Computed values

Task: estimate the r²SCAN+rVV10 result for IrAg2Br4F2 (No. 12).
Answer: calculated band gap Eg 0.00 eV

Q: What does r²SCAN+rVV10 give for C9H13ClN2O5 (No. 2)?
A: The calculated band gap Eg is 3.04 eV.

Task: estimate the r²SCAN result for Co9Zr2Sc (No. 166).
Answer: calculated band gap Eg 0.00 eV

Q: What does HSE06 give for Bi2SrF8 (No. 12)?
A: The calculated band gap Eg is 5.84 eV.

Q: What does r²SCAN+rVV10 give for Ba3GeSe4 (No. 6)?
A: The calculated band gap Eg is 1.11 eV.

Q: What does HSE06 give for SnCeCs2Se4 (No. 10)?
A: The calculated band gap Eg is 0.79 eV.

Q: What does HSE06 give for Eu2Fe2Ge2C (C2/m)?
A: The calculated band gap Eg is 0.00 eV.

Q: What does r²SCAN give for InAg6Ba2 (No. 164)?
A: The calculated band gap Eg is 0.00 eV.